When an isolated system of one neutral iron atom and one neutral gallium atom (lowest electronic state found, relative to the separate atoms) is calculated with scalar-relativistic Hartree-Fock (remark: not checked against measurements), the two-body interaction energy at 0.6 Å separation is 679.2 eV, the two-body interaction energy at 0.7 Å separation is 404.0 eV, the two-body interaction energy at 0.8 Å separation is 252.9 eV, the two-body interaction energy at 0.9 Å separation is 159.1 eV, the two-body interaction energy at 1 Å separation is 100.6 eV and the two-body interaction energy at 1.1 Å separation is 65.33 eV.

When a surface O atom (bonded to 3 Y; 0.3 Å below the surface's top heavy atom; one of 12 alike) of Y$_2$O$_3$(111) (bixbyite, clean surface) is calculated with r2SCAN ΔSCF on r2SCAN+rVV10 geometries (remark: its lab check passed, but had no case like this), the vacuum-referenced O 1s core-level binding energy calibrated against one experimental peak is 533.09 eV, the O 1s CLS relative to the substrate component is -0.72 eV, the initial-state contribution to the O 1s core-level shift relative to the substrate peak is -0.86 eV and the O 1s XPS shift due to final-state effects, measured from the substrate's own peak is 0.14 eV.